Formula & Symmetry & System & Theory & Remark & Computed band gap [eV] & experimental value \\
\hline
CSiGe$_{2}$ & Pmm2 & - & DFT-HSE06 & - & 0.00 & - \\
NbSn2 & I4/mcm & - & PBEsol+DMFT & - & 0.00 & NbSn2 (Fddd): band gap = 0 eV (a metal, no gap) \\
PtH2Br2 & Cmmm & - & TASK & - & 0.00 & - \\
Ti2V2N3 & C2/m & - & PBEsol+DMFT & - & 0.00 & - \\
barium orthovanadate & R$\bar{3}$m & - & DD-r²SCANH & - & 6.67 & optical gap = 4.0 eV (rhombohedral, fundamental absorption boundary, optical absorption) \\
Na2CdSnCl6 & R3 & - & DFT-PBEsol & - & 2.62 & - \\
In2B4N3P3 & C222 & - & DFT-HSE06 & - & 0.00 & - \\
ZrVI$_{6}$ & P$\bar{3}$1m & at a pressure of 4 GPa & PBEsol0 & not the ground state & 1.87 & - \\